First-principles data

Y2Co3IrP4 in P-4m2 by r2SCAN -> elastic constant (C11) 276 GPa, elastic constant (C12) 97.5 GPa, elastic constant (C13) 120 GPa, elastic constant (C33) 329 GPa, elastic constant (C44) 106 GPa, elastic constant (C66) 86.1 GPa
C9H10Br2O in P-1 by r2SCAN+rVV10 -> elastic constant (C45) 0.9 GPa, elastic constant (C46) -1.8 GPa, elastic constant (C56) -0.7 GPa
TiYNaO4 in Pbcm by r2SCAN -> elastic constant (C11) 153 GPa, elastic constant (C12) 101 GPa, elastic constant (C13) 91.5 GPa, elastic constant (C22) 205 GPa, elastic constant (C23) 57.8 GPa, elastic constant (C33) 207 GPa
HfSbS in C2/m by r2SCAN -> elastic constant (C44) 15.1 GPa, elastic constant (C55) 24.6 GPa, elastic constant (C66) 54.0 GPa, elastic constant (C15) -3.6 GPa, elastic constant (C25) -6.3 GPa, elastic constant (C35) -7.4 GPa
Er2ReC2 in Pnma by r2SCAN -> elastic constant (C44) 58.7 GPa, elastic constant (C55) 100 GPa, elastic constant (C66) 74.3 GPa
lithium trihydrogen selenite (Li(H2SeO3)(HSeO3)) in Pc by r2SCAN -> elastic constant (C44) 31.1 GPa, elastic constant (C55) 18.3 GPa, elastic constant (C66) 18.5 GPa, elastic constant (C15) 2.5 GPa, elastic constant (C25) 3.7 GPa, elastic constant (C35) -0.1 GPa
Ga5Fe2Y4 in P2/m by r2SCAN -> elastic constant (C46) 3.8 GPa
Au2PdIrBa6 in R3 by r2SCAN -> elastic constant (C15) -0.6 GPa
Ta3O8 in Pmma by r2SCAN -> elastic constant (C44) 51.1 GPa, elastic constant (C55) 76.7 GPa, elastic constant (C66) 48.2 GPa
C24H20Mn3N10O10 in P-1 by r2SCAN+rVV10 -> elastic constant (C45) 5.9 GPa, elastic constant (C46) -2.0 GPa, elastic constant (C56) -1.8 GPa
RuMnAs4 in P2/m by r2SCAN -> elastic constant (C46) 3.3 GPa
Mg4La5Ca in P4/mmm by r2SCAN -> elastic constant (C11) 45.6 GPa, elastic constant (C12) 23.2 GPa, elastic constant (C13) 24.2 GPa, elastic constant (C33) 36.3 GPa, elastic constant (C44) 30.7 GPa, elastic constant (C66) 31.0 GPa
AuRhLa3 in Cmcm by r2SCAN (remark: elastically unstable) -> elastic constant (C44) -11.9 GPa, elastic constant (C55) 10.4 GPa, elastic constant (C66) 23.0 GPa
Cr5Te4Se4 in C2/m by r2SCAN -> elastic constant (C11) 63.0 GPa, elastic constant (C12) 36.9 GPa, elastic constant (C13) 36.3 GPa, elastic constant (C22) 92.9 GPa, elastic constant (C23) 32.7 GPa, elastic constant (C33) 83.6 GPa
Mo4WFe5Sr10O30 in P-1 by r2SCAN+U -> elastic constant (C24) 6.2 GPa, elastic constant (C25) 6.8 GPa, elastic constant (C26) 7.2 GPa, elastic constant (C34) -2.2 GPa, elastic constant (C35) -6.1 GPa, elastic constant (C36) -6.6 GPa
Ca2YW2O12As in I4_1/a by r2SCAN -> elastic constant (C11) 187 GPa, elastic constant (C12) 104 GPa, elastic constant (C13) 68.5 GPa, elastic constant (C33) 159 GPa, elastic constant (C44) 31.8 GPa, elastic constant (C66) 69.3 GPa